formula, symmetry, case, theory, result
Fe4Sb4Se3S, No. 1, at 5 GPa, MS2, calculated electronic band gap 0.75 eV
PtTl2F6, No. 164, +1.5% uniaxial strain along [1-100], DFT-r2SCAN, median ħω of optical transitions 7.172 eV; strain-induced change in total energy 0.243 meV per atom; uniaxial stress σ (positive in tension) 0.482 GPa
Ni2Se3, No. 148, on the lattice of V2Se3, DFT-PBEsol, calculated electronic band gap 0.00 eV
Zr8Fe3Pt, C222, +1.2% shear strain between [001] and [010], DFT (LDA), density of electronic states g(E) within roughly 0.4 eV on either side of the Fermi level 1.107 states/eV per atom